With r2SCAN, we obtain for BaCa3S4 (Cmmm) a directionally averaged hole effective mass (harmonic mean) of 0.588 mₑ and a highest Gamma-point phonon wavenumber of the calculated cell of 278.1 cm⁻¹.
With EV93, we obtain for KCaBN2 (I-4m2) (remark: doubtful) a directionally averaged hole effective mass (harmonic mean) of 3.817 mₑ.
Calculations on CsHgInCl6 (P312, trigonal) with PBEsol (remark: doubtful) yield a directionally averaged hole effective mass (harmonic mean) of 4.250 mₑ.
With r2SCAN, we obtain for IrSnS (P2_1/c, monoclinic) a directionally averaged hole effective mass (harmonic mean) of 0.394 mₑ.
Calculations on sodium hydrogen selenide (P2_1/m, monoclinic) with r2SCAN+D3(BJ) (remark: doubtful) yield a directionally averaged hole effective mass (harmonic mean) of 0.689 mₑ.
With SG4, we obtain for barium thioaluminate (I422, tetragonal) (remark: doubtful) a directionally averaged hole effective mass (harmonic mean) of 1.146 mₑ.
Calculations on ordered Mg0.5Zn0.5O (R3m, rhombohedral) with GLLB-SC (remark: doubtful) yield a directionally averaged hole effective mass (harmonic mean) of 0.888 mₑ.
With LDA, we obtain for ordered MgAl1.5In0.5O4 (Cm, monoclinic) (remark: doubtful) a directionally averaged hole effective mass (harmonic mean) of 1.810 mₑ.
Calculations on CdAsS2Br (C2/m, monoclinic) with LDA yield a directionally averaged hole effective mass (harmonic mean) of 0.804 mₑ.
Calculations on cesium hexachloroplumbate(IV) (P-3m1, trigonal) with HISS+SOC (remark: doubtful) yield a directionally averaged hole effective mass (harmonic mean) of 1.821 mₑ.
With PBEsol, we obtain for ordered MgGe0.5Si0.5As2 (I-4, tetragonal) a directionally averaged hole effective mass (harmonic mean) of 0.198 mₑ, an isotropic shear modulus μ (Hill approximation) of 25.85 GPa, a VRH Young's modulus of 67.73 GPa, a stiffness matrix element C11 of 92.09 GPa and a stiffness matrix element C12 of 44.36 GPa.
Calculations on NaLiTa2S4 (P-3m1) with mBEEF yield a directionally averaged hole effective mass (harmonic mean) of 0.590 mₑ.
Calculations on Sc2YAl3N6 (P3m1, trigonal) with r2SCAN yield a directionally averaged hole effective mass (harmonic mean) of 0.458 mₑ.
With PBEsol, we obtain for Ba2MgAlBO6 (R3m, rhombohedral) a directionally averaged hole effective mass (harmonic mean) of 1.192 mₑ and a highest Gamma-point phonon wavenumber of the calculated cell of 1150 cm⁻¹.
With r2SCAN+rVV10, we obtain for Ba3PdO4 (I4/mmm, tetragonal) (remark: doubtful) a directionally averaged hole effective mass (harmonic mean) of 1.962 mₑ.
With r2SCAN+SOC, we obtain for MgCdSn2P4 (I-4) a directionally averaged hole effective mass (harmonic mean) of 0.261 mₑ.
Calculations on Ba2ZnO2Cl2 (C2/m, monoclinic) with PBEsol (remark: doubtful) yield a directionally averaged hole effective mass (harmonic mean) of 2.711 mₑ.
Calculations on lithium hexafluorosilicate (P-31m, trigonal) with r2SCAN (remark: doubtful) yield a directionally averaged hole effective mass (harmonic mean) of 6.603 mₑ.
With PBEsol, we obtain for SrMg3S4 (Cmmm) a directionally averaged hole effective mass (harmonic mean) of 0.514 mₑ, an isotropic shear modulus μ (Hill approximation) of 43.33 GPa, a VRH Young's modulus of 107.7 GPa, a Poisson's ratio from the Hill-averaged bulk and shear moduli of 0.243 and a longitudinal wave speed c_L in a polycrystal of 6.468 km s⁻¹.
Calculations on YSO (Cmce, orthorhombic) with r2SCAN+D3(BJ) yield a directionally averaged hole effective mass (harmonic mean) of 0.602 mₑ.
With PBEsol+D3(BJ), we obtain for Cs4AuAgAs2 (C2/m, monoclinic) a directionally averaged hole effective mass (harmonic mean) of 0.797 mₑ.
With r2SCAN, we obtain for MgZn5GeO8 (Immm, orthorhombic) a directionally averaged hole effective mass (harmonic mean) of 0.856 mₑ, a highest Gamma-point phonon wavenumber of the calculated cell of 612.9 cm⁻¹ and a ΔH_mix relative to Mg6GeO8 (Fm-3m) and Zn6GeO8 (Fm-3m) of -0.541 meV atom⁻¹.
Calculations on AlSi2HS (P3m1, trigonal) with r2SCAN+rVV10 (remark: doubtful) yield a directionally averaged hole effective mass (harmonic mean) of 0.291 mₑ.
With PBEsol, we obtain for ordered Ba3Mg0.5Zn0.5O4 (R32, rhombohedral) (remark: doubtful) a directionally averaged hole effective mass (harmonic mean) of 1.046 mₑ.
Calculations on CsAsO3 (Pmmn, orthorhombic) with r2SCAN (remark: doubtful) yield a directionally averaged hole effective mass (harmonic mean) of 3.447 mₑ.
With PBEsol, we obtain for RbHgF (P4/nmm, tetragonal) a directionally averaged hole effective mass (harmonic mean) of 0.940 mₑ, an isotropic shear modulus μ (Hill approximation) of 8.59 GPa, a VRH Young's modulus of 22.45 GPa, a stiffness matrix element C11 of 38.21 GPa and a stiffness matrix element C12 of 23.71 GPa.
Calculations on LaYV2O8 (I-4m2, tetragonal) with PBEsol (remark: doubtful) yield a directionally averaged hole effective mass (harmonic mean) of 1.521 mₑ.
With r2SCAN-L, we obtain for LiAgSe (Cmme, orthorhombic) a directionally averaged hole effective mass (harmonic mean) of 0.526 mₑ.
With r2SCAN, we obtain for CuAgIn2S2Se2 (P1, triclinic) a directionally averaged hole effective mass (harmonic mean) of 0.237 mₑ, a highest Gamma-point phonon wavenumber of the calculated cell of 304.7 cm⁻¹ and a ΔH_mix relative to AgInSSe (Cc) and CuInSSe (Cc) of 5.201 meV atom⁻¹.
Calculations on lithium azide (R-3m, rhombohedral) with r2SCAN (remark: doubtful) yield a directionally averaged hole effective mass (harmonic mean) of 2.016 mₑ.
Calculations on BaMgN12 (F222) with r2SCAN-L (remark: doubtful) yield a directionally averaged hole effective mass (harmonic mean) of 2.151 mₑ.
Calculations on MgZn2S2Te (Imm2, orthorhombic) with r2SCAN yield a directionally averaged hole effective mass (harmonic mean) of 0.593 mₑ.